Computed values

## ordered Zr$_{0.5}$Ti$_{0.5}$Si (space group #26), V$_{Ti}^{0}$, 32-atom cell, μ$_{i}$ = μ$_{i}$(pure element)
PBE results
remark: doubtful: it includes the strain energy of another functional's geometry
E$_{form}$: 3.42 eV

## ordered Ge$_{0.25}$Si$_{0.75}$O$_{2}$ (space group #65), V$_{Si}^{0}$ (site 1 of 2), 24-atom cell, μ$_{i}$ = μ$_{i}$(pure element)
LDA results
remark: doubtful: it includes the strain energy of another functional's geometry
E$_{form}$: 14.39 eV

## Cu3Au-type InAg$_{3}$, V$_{In}^{0}$, In-rich limit, 32-atom supercell
LDA results
E$_{form}$: 1.09 eV

## ordered Cd$_{0.5}$Zn$_{0.5}$O (space group #8), Cd$_{Zn}^{0}$ (site 2 of 3), 36-atom cell, μ$_{i}$ = μ$_{i}$(pure element)
PBE results
E$_{form}$: 0.90 eV

## RbKH2 (space group R-3m), neutral K-on-Rb antisite, 28-atom cell, from the pure elements
PBE+D3 results
remark: doubtful: it includes the strain energy of another functional's geometry
E$_{form}$: 0.01 eV

## TlPd$_{5}$As (space group #123), V$_{Tl}^{0}$, 28-atom cell, μ$_{i}$ = μ$_{i}$(pure element)
PBEsol results
E$_{form}$: 2.70 eV

## hcp Cu (space group P63/mmc), neutral Cu vacancy, 36-atom cell, from the pure elements
PET-MAD-S 1.6 (machine-learned potential) results
E$_{form}$: 1.18 eV
measured: Cu (fcc, Fm-3m): vacancy formation energy = 1.17 eV (differential dilatometry)

## Al$_{2}$In$_{3}$ScN$_{6}$ (space group #156), V$_{In}^{0}$ (site 3 of 3), 36-atom cell, μ$_{i}$ = μ$_{i}$(pure element)
PBE results
remark: doubtful: it includes the strain energy of another functional's geometry
E$_{form}$: 5.82 eV

## W (space group Im-3m), neutral N interstitial, 32-atom cell, from the pure elements
PET-OMAD-S (machine-learned potential) results
E$_{form}$: 0.79 eV

## SnSi4Ge5 (space group Imm2), neutral Si-on-Ge antisite (site 2 of 5), 30-atom cell, from the pure elements
PET-OMAD-S (machine-learned potential) results
E$_{form}$: 0.03 eV

## Ba2ZrTiO6 (space group Fm-3m), neutral Zr vacancy, 40-atom cell, from the pure elements
PET-OMat-S (machine-learned potential) results
E$_{form}$: 14.64 eV

## ordered Ga$_{0.5}$Al$_{1.5}$O$_{3}$ (space group #146), V$_{Al}^{0}$ (site 3 of 3), 40-atom cell, μ$_{i}$ = μ$_{i}$(pure element)
PBE results
remark: doubtful: it includes the strain energy of another functional's geometry
E$_{form}$: 11.71 eV

## Si2N2O (space group Cmc21), neutral N vacancy, 30-atom cell, from the pure elements
LAK results
remark: doubtful: it includes the strain energy of another functional's geometry
E$_{form}$: 6.06 eV

## In4TeSe2S (space group P3m1), neutral Te vacancy, 32-atom cell, from the pure elements
revPBE+D3(BJ) results
remark: doubtful: it includes the strain energy of another functional's geometry
E$_{form}$: 1.63 eV

## ZrSi5C6 (space group R3), neutral Si-on-C antisite (site 2 of 4), 24-atom cell, from the pure elements
revPBE results
remark: doubtful: it includes the strain energy of another functional's geometry
E$_{form}$: 3.29 eV

## Bi$_{2}$Sb$_{2}$Se$_{3}$Te$_{3}$, V$_{Sb}^{0}$ (next to 1 Se and 5 Te) in a sheet, 20-atom cell, μ$_{i}$ = μ$_{i}$(pure element)
PBE results
E$_{form}$: 1.60 eV

## Zn4Te2SeS (space group P-42m), neutral Te-on-S antisite, 32-atom cell, from the pure elements
revPBE results
remark: doubtful: it includes the strain energy of another functional's geometry
E$_{form}$: 0.86 eV

## MoP (molybdenum phosphide) (space group #194), V$_{Mo}^{0}$ (site 2 of 2), Mo-rich limit, 32-atom supercell
LAK results
remark: doubtful: it includes the strain energy of another functional's geometry
E$_{form}$: 1.40 eV

## SnSi2 (space group P3m1), neutral Si interstitial, 24-atom cell, Sn-rich
PET-MAD-S 1.6 (machine-learned potential) results
E$_{form}$: 3.11 eV

## Ga$_{8}$P$_{3}$As$_{3}$Sb$_{2}$ (space group #6), V$_{P}^{0}$ (site 3 of 3), 32-atom cell, μ$_{i}$ = μ$_{i}$(pure element)
PBEsol results
E$_{form}$: 2.80 eV

## FePd (iron palladium) (space group #194), V$_{Pd}^{0}$, Fe-rich limit, 36-atom supercell
r2SCAN results
remark: doubtful: it includes the strain energy of another functional's geometry
E$_{form}$: 1.35 eV

## Sc3Al2N5 (space group R-3m), neutral Al vacancy, 40-atom cell, from the pure elements
PBE results
remark: doubtful: it includes the strain energy of another functional's geometry
E$_{form}$: 7.92 eV

## Zr2Ta5C7 (space group P-1), neutral C vacancy (site 1 of 4), 28-atom cell, from the pure elements
PBE results
remark: doubtful: it includes the strain energy of another functional's geometry
E$_{form}$: 0.77 eV

## wurtzite BeTe (space group P63mc), neutral Be interstitial, 48-atom cell, Be-rich
MS2 results
remark: doubtful: it includes the strain energy of another functional's geometry
E$_{form}$: 4.02 eV